At the r2SCAN with semicore states level, a Zn atom (bonded to 4 O at 1.92 to 2.01 Å) in amorphous InGaZnO4 of low density (5.24 g/cm³) (defect-free, quenched sample 1) (remark: such values missed their lab check; a learned potential made the glass; the sign means little, as η is near 1) shows a nuclear quadrupole coupling constant C_Q of ⁶⁷Zn of 20.1 MHz. At the HSE06 on r2SCAN geometries level, a Zn atom (bonded to 4 O; 2.68 Å from the defect) at an O vacancy holding one H (charge +1; as H on metal; the missing O was bonded to 1 In and 3 Zn; nearest metals Zn at 1.7 Å, In at 2.1 Å, Zn at 2.2 Å, Zn at 2.5 Å and Zn at 3.1 Å) in amorphous indium-zinc oxide (1:3 In:Zn) (remark: such values missed their lab check; a learned potential made the glass) shows a nuclear quadrupole coupling constant C_Q of ⁶⁷Zn of 15.2 MHz. At the DFT-r2SCAN level, a Zn atom (bonded to 4 O; 3.68 Å from the defect) at an O vacancy (charge +2; the missing O was bonded to 1 Ga and 3 Zn; nearest metals Zn at 2.1 Å, Ga at 2.3 Å, Zn at 2.5 Å, Zn at 2.6 Å and Zn at 3.1 Å) in a-InGaZnO (In:Ga:Zn = 1:3:6) (remark: such values missed their lab check; a learned potential made the glass; includes a lasting rearrangement of the glass) shows a nuclear quadrupole coupling constant C_Q of ⁶⁷Zn of 36.6 MHz and an electric field gradient asymmetry parameter of 0.26. According to DFT-r2SCAN, a Zn atom (bonded to 5 O; 3.10 Å from the defect) at an O vacancy (charge +2; the missing O was bonded to 1 In, 1 Ga and 1 Zn; nearest metals Zn at 2.4 Å, In at 2.5 Å, Ga at 2.8 Å, Zn at 3.1 Å and Zn at 3.3 Å) in a-InGaZnO (In:Ga:Zn = 1:3:2) (remark: such values missed their lab check; a learned potential made the glass) has a nuclear quadrupole coupling constant C_Q of ⁶⁷Zn of 23.7 MHz and an electric field gradient asymmetry parameter of 0.51. According to HSE06 on r2SCAN geometries, a Zn atom (bonded to 4 O at 1.94 to 2.07 Å) in a-InGaZnO (In:Ga:Zn = 2:1:1) (non-defective cell, melt-quench realization 4) (remark: such values missed their lab check; a learned potential made the glass) has a nuclear quadrupole coupling constant C_Q of ⁶⁷Zn of -20.5 MHz. At the HSE06 on r2SCAN geometries level, a Zn atom (bonded to 4 O at 1.92 to 2.04 Å) in amorphous indium-zinc oxide (1:5 In:Zn) (non-defective cell, melt-quench realization 1) (remark: such values missed their lab check; a learned potential made the glass) shows a nuclear quadrupole coupling constant C_Q of ⁶⁷Zn of -22.2 MHz. At the LAK on r2SCAN geometries level, a Zn atom (bonded to 5 O; 3.99 Å from the defect) at interstitial H (charge -1; as a hydroxyl; nearest metals Zn at 2.6 Å, Zn at 2.6 Å, Ga at 2.6 Å, Ga at 2.6 Å and In at 2.9 Å) in amorphous In-Ga-Zn oxide (In:Ga:Zn = 1:1:2) (remark: such values missed their lab check; a learned potential made the glass; metals trap two of the electrons, and in HSE06 such forms are almost never as stable as charge +1; includes a lasting rearrangement of the glass) shows a nuclear quadrupole coupling constant C_Q of ⁶⁷Zn of 23.4 MHz. According to DFT-r2SCAN, a Zn atom (bonded to 5 O; 2.45 Å from the defect) at interstitial H (charge -1; as a hydroxyl; nearest metals Zn at 2.4 Å, Zn at 2.5 Å, In at 2.6 Å, In at 2.6 Å and In at 2.8 Å) in amorphous In-Zn oxide (In:Zn = 1:2) (remark: such values missed their lab check; a learned potential made the glass; it may ionize in a larger cell; metals trap two of the electrons, and in HSE06 such forms are almost never as stable as charge +1; includes a lasting rearrangement of the glass) has a nuclear quadrupole coupling constant C_Q of ⁶⁷Zn of -13.2 MHz and an electric field gradient asymmetry parameter of 0.78.